Computed values

* MgCdS2 (P-4m2): AMSET without the carriers' screening of phonons (r²SCAN's bands fitted to HSE06's, with spin-orbit coupling) μe (AMSET, 600 K) 47 cm² V⁻¹ s⁻¹, maximum n-type power factor at 600 K (AMSET) 2.9 μW/(cm K²), AMSET-predicted Seebeck coefficient α at 600 K for 10¹⁹ cm⁻³ electron doping -206 uV/K, ZT at optimal n-type doping (T = 600 K, assumed κL) 0.15, AMSET electron mobility along the second-best axis at 600 K 48 cm² V⁻¹ s⁻¹, electron POP scattering rate at 600 K (undoped crystal) 143.6 per ps
* ordered Mg0.2Zn0.8Te (I-4), temperature: 600, bands: hse06, carriers: electrons, doping: 19: AMSET without the carriers' screening of phonons (r²SCAN's bands fitted to HSE06's, with spin-orbit coupling) μe (AMSET, 600 K) 208 cm² V⁻¹ s⁻¹, AMSET electron mobility along the second-best axis at 600 K 207 cm² V⁻¹ s⁻¹, fraction of electron scattering due to polar phonons in the pure crystal at 600 K 94 %, electron POP scattering rate at 600 K (undoped crystal) 52.4 per ps, μe (n = 10¹⁹ cm⁻³, 600 K, AMSET) 136 cm² V⁻¹ s⁻¹, AMSET n-type conductivity at 600 K for n = 10¹⁹ cm⁻³ 217 S/cm